ωB97M-V//r²SCAN+rVV10 gives tricarbonyl(trimethylenemethane)ruthenium adsorbed on a full inhibitor layer of trimethoxy(phenyl)silane (bound by SiPh(OMe)3 + H* → SiC8H11O2* + CH4O; 2.1 per nm²) on a-SiO2 (4.1 OH/nm²) (1.45 nm² surface unit cell) (remark: not checked against measurements; one patch of a glass that a learned potential made; the slab has a lower form) an E_ads of the molecule (negative = bound) of -0.73 eV.
r²SCAN with a full core hole gives an O atom (neighbours Ga at 1.85 Å (which has 4 O), In at 2.07 Å (5 O), Zn at 2.07 Å (5 O)) in amorphous InGaZnO4 of low density (5.24 g/cm³) (defect-free, quenched sample 2, 1 eV broadening, energy scale calibrated to ZnO's measured peak) (remark: not checked against measurements; a learned potential made the glass) a height of the only peak in the O K-edge absorption cross-section of 1.10 Mb.